Calculated properties

bilayer of SnSSe (Se-Sn-S from the bottom) on SnSe₂ in AbC AcB stacking, sites lettered from the bottom, anions in capitals, strained to a common lattice by rev-vdW-DF2 (remark: not checked against measurements) => valence-band maximum (VBM) vs. vacuum above the slab -6.347 eV, vacuum-aligned CBM (top-side vacuum reference) -5.750 eV
interstitial H in amorphous In-W-O with an In/W atomic ratio of 5/1, 165-atom sample no. 4 by r2SCAN + transition-state theory (remark: a learned potential made the glass; the activation energy is too high, to judge by measurements on In-Ga-Zn oxides) => log10 diffusion coefficient (cm²/s) of the defect with charge +1 at T = 100 °C -18.1, log10 diffusion coefficient (cm²/s) of the defect with charge +1 at T = 200 °C -14.7, log10 diffusion coefficient (cm²/s) of the defect with charge +1 at T = 300 °C -12.5, log10 diffusion coefficient (cm²/s) of the defect with charge +1 at T = 400 °C -10.9
adsorbate-free Ta(110), Cl atom (bonded to 4 Ta of the surface; one of 2 alike) of the adsorbed product of the step TiCl3* → TiCl2* + Cl* (earlier: TiCl4 dissociates at its bond to Cl), coverage 0.81 per nm² by r2SCAN+rVV10 (remark: may be in another magnetic state; the product may have lower forms) => distance from Cl to the nearest surface Ta atom 2.53 Å, longest Cl–Ta bond length to the surface 3.09 Å, height along the surface normal, measured from the adsorbate-free slab's topmost heavy atom 1.9 Å
zb-ZnO (F-43m) (110) free-standing film of 10 cation layers, indexed on a 4.5 × 4.5 × 4.5 Å cell, 2×2 cell, with 6 H2O taken up on each face per 58 Å² cell by r2SCAN+rVV10 (remark: not checked against measurements) => effective CN in cation plane 1, numbered from the surface inward and averaged over both faces 4.8, effective CN in cation plane 2, numbered from the surface inward and averaged over both faces 4.0, effective CN in cation plane 3, numbered from the surface inward and averaged over both faces 4.0, effective CN in cation plane 4, numbered from the surface inward and averaged over both faces 4.0, effective CN in cation plane 5, numbered from the surface inward and averaged over both faces 4.0
In-Ga-Zn oxide (amorphous, 3:1:2 metal atomic ratio), Ga atom (bonded to 5 O; 3.90 Å from the defect) at an O vacancy with one H 3.3 Å away (charge -1; as H on metal; the missing O was bonded to 3 In and 1 Zn; the metals nearest to the vacant site are In at 1.7 Å, In at 2.1 Å, In at 2.5 Å, In at 2.7 Å and Zn at 3.7 Å) by LAK on r2SCAN geometries (remark: such values missed their lab check; a learned potential made the glass; it may ionize in a larger cell; metals trap two of the electrons, and in HSE06 such forms are almost never as stable as charge +1) => NQCC C_Q for Ga-71 -20.2 MHz
elementary step SiH(CH₃)₃* → Si(CH₃)₃* + H* on Mo(110) precovered with 2.3 cyclopentadienyl groups per nm², 1.75 nm² cell by r2SCAN+rVV10//rev-vdW-DF2 (remark: the same calculation in rev-vdW-DF2 missed its lab check on clean surfaces' barriers; the clean surface's value is doubtful; the clean surface's cell may differ in width) => transition-state destabilisation relative to the clean surface, both energies referenced to the gas (positive = less stable) -0.34 eV
bare rutile TiO2(110), ordered monolayer of the carboxylic acid C8H8O2 (R-COOH → RCOO* + H*, R = benzyl, H* on a surface anion), 2.61 molecules per nm², 1 per cell by rev-vdW-DF2 (remark: not checked against measurements; sensitive to the slab's thickness) => average reaction energy per adsorbate (uncoated surface and gas as reference, negative = favourable) -2.19 eV, monolayer formation energy per unit area from the uncoated surface and the gas (negative if favourable) -5.7 eV/nm²
In-Ga-Zn oxide (amorphous, 1:2:1 metal atomic ratio), In atom (bonded to 4 O; to 5 O without the defect; 2.91 Å from the defect) at an O vacancy holding one H (charge +1; as H on metal; the missing O was bonded to 1 In, 1 Ga and 1 Zn; nearest metals Zn at 2.0 Å, Ga at 2.0 Å, In at 2.9 Å, Ga at 3.1 Å and Ga at 3.2 Å) by LAK on r2SCAN geometries (remark: such values missed their lab check, which had only other elements; a learned potential made the glass; the sign means little, as η is near 1) => C_Q(¹¹⁵In) -181 MHz